WZrS3Se (P3m1), -1.2% biaxial strain in the (0001) plane by r²SCAN+D3(BJ) => energy relative to the unstrained structure 4.448 meV/atom, mean biaxial stress (tension positive) -2.891 GPa
Al2As2GaP (P3m1, No. 156) by DFT-PBEsol => length of lattice vector a 3.961 Å, unit-cell edge length c 9.709 Å, ρ 3.833 g/cm3, mean NN distance 2.408 Å, shortest P nearest-neighbour distance 2.365 Å, first-shell P bond distance (max.) 2.403 Å
SrTi2SnO6 (P4/mmm) by DFT (r2SCAN) => ΔH_f -2.94 eV/atom
LaNaO6Zr2 (P4/mmm, No. 123) by DFT-PBE => single-crystal elastic constant C33 315.6 GPa, single-crystal elastic constant C44 56.44 GPa, Voigt-Reuss-Hill Poisson ratio ν_VRH 0.293, longitudinal wave velocity of the polycrystalline aggregate 7.059 km/s, v_t (polycrystal) 3.818 km/s, elastic Debye temperature θ_D 524.4 K